Simulation summary

At the r2SCAN, from the elastic constants level, ScNi2Si3 (scandium nickel silicide) in I4/mmm, no. 139 shows a longitudinal sound speed of a polycrystal of 7.34 km/s, a shear sound speed of a polycrystal of 4.14 km/s and a Debye temperature from the elastic constants of 567 K.

According to optB86b-vdW, from the elastic constants, GeSiSe3 in C2/m, no. 12 has a longitudinal sound speed of a polycrystal of 3.24 km/s, a shear sound speed of a polycrystal of 1.89 km/s and a Debye temperature from the elastic constants of 203 K.

At the r2SCAN+rVV10, from the elastic constants level, CuScSe2 (copper scandium selenide) in C2/m, no. 12 shows a longitudinal sound speed of a polycrystal of 4.57 km/s, a shear sound speed of a polycrystal of 2.54 km/s and a Debye temperature from the elastic constants of 306 K.